At the r2SCAN+rVV10 level, rhombohedral AsCdISr (R$\bar{3}$m) shows an electron effective mass of 0.15 m_e.

At the r²SCAN level, cubic AgNaSe (F$\bar{4}$3m) shows an electron effective mass of 0.08 m_e.